Relaxed structures from a DFT study of O on S's site next to P on S's site in MoS2 (P63/mmc); 2H polytype, at the measured lattice

They can include metastable forms, forms that only their symmetry keeps from distorting, and reference structures, such as a clean host or a free molecule. Many lattices were held, and may come from another functional. Learned potentials proposed many of the starting structures, and made any amorphous part.

A supercell with the defect (24 Mo, 1 O, 1 P and 46 S atoms, charge -1), relaxed in r2SCAN:
72
Lattice="0 10.9777 0 9.507 -5.4889 0 -3.169 0 -12.324" pbc="T T T"
S 6.285 -1.845 -10.801
S -1.589 0.909 -10.808
S 1.614 0.869 -10.799
S 4.719 0.869 -10.799
S -0.001 3.652 -10.81
S 3.166 3.653 -10.806
S 6.334 3.653 -10.81
S -1.585 6.398 -10.809
S 1.601 6.443 -10.799
S 4.731 6.443 -10.799
S 0.047 9.133 -10.801
O 3.166 -1.836 -10.322
Mo 0.002 1.811 -9.262
Mo 6.329 1.812 -9.262
Mo -1.599 4.567 -9.264
Mo 1.587 4.579 -9.261
Mo 4.744 4.579 -9.261
Mo -1.576 10.056 -9.263
Mo 6.33 -3.663 -9.247
Mo 1.655 -0.965 -9.222
Mo 4.677 -0.965 -9.222
Mo 3.166 1.819 -9.246
Mo 0.002 7.314 -9.247
Mo 3.165 7.399 -9.218
S 6.316 -1.826 -7.7
S -1.58 0.903 -7.707
S 1.585 0.884 -7.698
S 4.749 0.884 -7.699
S -0.004 3.652 -7.715
S 3.166 3.66 -7.706
S 6.336 3.651 -7.715
S -1.594 6.392 -7.708
S 1.6 6.412 -7.698
S 4.733 6.413 -7.698
S 0.017 9.152 -7.7
P 3.167 -1.833 -7.52
S 6.341 -3.653 -4.63
S 1.585 -0.907 -4.626
S 4.755 -0.906 -4.63
S 7.925 -0.906 -4.63
S 0.002 1.837 -4.627
S 3.171 1.837 -4.627
S 6.34 1.837 -4.627
S 1.587 4.582 -4.627
S 4.755 4.582 -4.627
S 7.925 4.582 -4.627
S 0.001 7.326 -4.627
S 3.171 7.326 -4.628
Mo 7.925 -4.566 -3.073
Mo 3.173 -1.822 -3.075
Mo 6.341 -1.822 -3.077
Mo 1.587 0.923 -3.071
Mo 4.757 0.921 -3.072
Mo 7.924 0.921 -3.072
Mo 0.002 3.667 -3.073
Mo 3.172 3.667 -3.072
Mo 6.341 3.666 -3.073
Mo 1.588 6.412 -3.071
Mo 4.757 6.412 -3.072
Mo 0.003 9.156 -3.071
S 6.34 -3.647 -1.519
S 1.588 -0.908 -1.518
S 4.76 -0.911 -1.519
S 7.92 -0.91 -1.519
S 0.001 1.838 -1.519
S 3.172 1.836 -1.518
S 6.34 1.836 -1.518
S 1.585 4.581 -1.519
S 4.756 4.582 -1.519
S 7.924 4.582 -1.518
S 0.001 7.325 -1.518
S 3.172 7.327 -1.519

A supercell with the defect (24 Mo, 1 O, 1 P and 46 S atoms, charge -1), relaxed in HSE06:
72
Lattice="0 10.9777 0 9.507 -5.4889 0 -3.169 0 -12.324" pbc="T T T"
S 6.288 -1.847 -10.784
S -1.589 0.909 -10.79
S 1.613 0.872 -10.782
S 4.719 0.872 -10.782
S -0.002 3.652 -10.791
S 3.166 3.652 -10.788
S 6.333 3.652 -10.791
S -1.586 6.398 -10.79
S 1.598 6.44 -10.782
S 4.734 6.44 -10.782
S 0.043 9.131 -10.784
O 3.166 -1.836 -10.309
Mo 0.001 1.81 -9.259
Mo 6.329 1.811 -9.26
Mo -1.6 4.568 -9.261
Mo 1.588 4.578 -9.259
Mo 4.742 4.578 -9.258
Mo -1.577 10.056 -9.261
Mo 6.329 -3.664 -9.246
Mo 1.655 -0.966 -9.226
Mo 4.675 -0.966 -9.226
Mo 3.165 1.818 -9.244
Mo 0.002 7.314 -9.246
Mo 3.165 7.4 -9.222
S 6.312 -1.825 -7.716
S -1.581 0.903 -7.721
S 1.585 0.879 -7.714
S 4.748 0.88 -7.715
S -0.004 3.651 -7.729
S 3.166 3.66 -7.72
S 6.336 3.651 -7.729
S -1.594 6.392 -7.721
S 1.602 6.415 -7.714
S 4.729 6.415 -7.714
S 0.02 9.153 -7.716
P 3.166 -1.834 -7.534
S 6.341 -3.653 -4.614
S 1.586 -0.907 -4.612
S 4.755 -0.906 -4.615
S 7.926 -0.906 -4.614
S 0.002 1.837 -4.612
S 3.171 1.838 -4.611
S 6.34 1.837 -4.612
S 1.587 4.583 -4.611
S 4.756 4.582 -4.612
S 7.925 4.582 -4.611
S 0.002 7.326 -4.611
S 3.171 7.326 -4.613
Mo 7.925 -4.566 -3.073
Mo 3.173 -1.822 -3.077
Mo 6.341 -1.822 -3.078
Mo 1.587 0.923 -3.073
Mo 4.757 0.921 -3.073
Mo 7.925 0.921 -3.073
Mo 0.002 3.667 -3.074
Mo 3.172 3.667 -3.073
Mo 6.341 3.666 -3.074
Mo 1.588 6.412 -3.073
Mo 4.757 6.412 -3.073
Mo 0.003 9.156 -3.072
S 6.34 -3.647 -1.536
S 1.589 -0.908 -1.536
S 4.759 -0.91 -1.537
S 7.921 -0.91 -1.536
S 0.001 1.838 -1.536
S 3.172 1.836 -1.536
S 6.34 1.836 -1.536
S 1.586 4.582 -1.536
S 4.756 4.583 -1.536
S 7.924 4.582 -1.536
S 0.002 7.325 -1.536
S 3.173 7.328 -1.536

A supercell with the defect (24 Mo, 1 O, 1 P and 46 S atoms, charge -1), relaxed in PBEsol:
72
Lattice="0 10.9777 0 9.507 -5.4889 0 -3.169 0 -12.324" pbc="T T T"
S 6.287 -1.849 -10.79
S -1.591 0.905 -10.799
S 1.61 0.867 -10.788
S 4.72 0.867 -10.788
S -0.002 3.647 -10.801
S 3.165 3.647 -10.796
S 6.332 3.648 -10.801
S -1.586 6.394 -10.799
S 1.599 6.435 -10.789
S 4.731 6.435 -10.788
S 0.042 9.129 -10.79
O 3.165 -1.841 -10.308
Mo 0.001 1.807 -9.256
Mo 6.327 1.808 -9.256
Mo -1.6 4.562 -9.258
Mo 1.585 4.575 -9.255
Mo 4.743 4.575 -9.255
Mo -1.578 10.05 -9.257
Mo 6.329 -3.668 -9.24
Mo 1.652 -0.969 -9.218
Mo 4.677 -0.969 -9.218
Mo 3.164 1.815 -9.238
Mo 0 7.31 -9.24
Mo 3.164 7.393 -9.213
S 6.313 -1.83 -7.698
S -1.581 0.898 -7.705
S 1.584 0.876 -7.696
S 4.747 0.877 -7.697
S -0.005 3.647 -7.713
S 6.335 3.647 -7.713
S 3.165 3.657 -7.703
S -1.596 6.387 -7.705
S 1.6 6.41 -7.696
S 4.73 6.41 -7.696
S 0.018 9.148 -7.698
P 3.167 -1.838 -7.503
S 6.342 -3.65 -4.634
S 1.587 -0.903 -4.633
S 4.754 -0.902 -4.637
S 7.927 -0.901 -4.632
S 0.004 1.841 -4.63
S 3.172 1.843 -4.629
S 6.341 1.841 -4.63
S 1.589 4.587 -4.629
S 4.756 4.586 -4.629
S 7.926 4.586 -4.629
S 0.002 7.331 -4.629
S 3.172 7.331 -4.635
Mo 7.927 -4.562 -3.078
Mo 3.174 -1.817 -3.083
Mo 6.342 -1.818 -3.085
Mo 1.588 0.927 -3.078
Mo 4.758 0.925 -3.079
Mo 7.926 0.926 -3.078
Mo 0.004 3.671 -3.079
Mo 3.173 3.672 -3.077
Mo 6.342 3.67 -3.078
Mo 1.59 6.417 -3.078
Mo 4.757 6.417 -3.08
Mo 0.005 9.16 -3.077
S 6.341 -3.644 -1.531
S 1.59 -0.904 -1.528
S 4.759 -0.906 -1.532
S 7.922 -0.905 -1.53
S 0.002 1.842 -1.527
S 3.173 1.84 -1.528
S 6.34 1.839 -1.527
S 1.587 4.586 -1.527
S 4.757 4.588 -1.528
S 7.926 4.586 -1.527
S 0.003 7.33 -1.527
S 3.175 7.333 -1.529

A supercell with the defect (24 Mo, 1 O, 1 P and 46 S atoms, charge -1), relaxed in RPBE:
72
Lattice="0 10.9777 0 9.507 -5.4889 0 -3.169 0 -12.324" pbc="T T T"
S 6.289 -1.847 -10.813
S -1.588 0.906 -10.819
S 1.611 0.87 -10.81
S 4.721 0.87 -10.811
S -0.001 3.649 -10.82
S 6.333 3.65 -10.82
S 3.166 3.65 -10.816
S -1.586 6.395 -10.819
S 1.6 6.436 -10.811
S 4.733 6.436 -10.811
S 0.043 9.13 -10.813
O 3.166 -1.839 -10.346
Mo 0.003 1.809 -9.259
Mo 6.328 1.809 -9.26
Mo -1.599 4.563 -9.261
Mo 1.586 4.576 -9.259
Mo 4.744 4.576 -9.258
Mo -1.577 10.052 -9.261
Mo 6.331 -3.667 -9.246
Mo 1.65 -0.966 -9.225
Mo 4.681 -0.965 -9.225
Mo 3.165 1.817 -9.244
Mo 0.001 7.311 -9.246
Mo 3.165 7.391 -9.221
S 6.314 -1.829 -7.687
S -1.58 0.9 -7.692
S 1.586 0.879 -7.685
S 4.747 0.879 -7.685
S -0.004 3.649 -7.699
S 6.336 3.648 -7.699
S 3.166 3.658 -7.691
S -1.595 6.389 -7.693
S 1.6 6.412 -7.685
S 4.732 6.413 -7.685
S 0.019 9.148 -7.686
P 3.168 -1.836 -7.508
S 6.341 -3.65 -4.643
S 1.587 -0.905 -4.643
S 4.754 -0.904 -4.645
S 7.925 -0.903 -4.642
S 0.002 1.84 -4.641
S 3.171 1.84 -4.641
S 6.34 1.839 -4.641
S 1.586 4.585 -4.641
S 4.756 4.585 -4.641
S 7.925 4.585 -4.64
S 0.001 7.328 -4.64
S 3.171 7.33 -4.643
Mo 7.925 -4.563 -3.073
Mo 3.173 -1.819 -3.076
Mo 6.341 -1.819 -3.077
Mo 1.587 0.925 -3.073
Mo 4.757 0.923 -3.073
Mo 7.924 0.924 -3.072
Mo 0.001 3.67 -3.073
Mo 3.172 3.67 -3.074
Mo 6.341 3.669 -3.074
Mo 1.588 6.415 -3.073
Mo 4.757 6.416 -3.073
Mo 0.003 9.159 -3.073
S 6.34 -3.644 -1.505
S 1.588 -0.906 -1.507
S 4.76 -0.908 -1.505
S 7.92 -0.908 -1.505
S 0.001 1.84 -1.506
S 3.172 1.839 -1.507
S 6.339 1.838 -1.506
S 1.586 4.584 -1.507
S 4.756 4.585 -1.507
S 7.924 4.584 -1.507
S 0.002 7.328 -1.507
S 3.173 7.33 -1.507
